DFT results

Task: estimate the PBEsol result for the (11$\bar{2}$0) surface of Cd$_2$NF (space group R$\bar{3}$m, no. 166) (slab thickness = 6.9 Å).
Answer: work function Φ 4.56 eV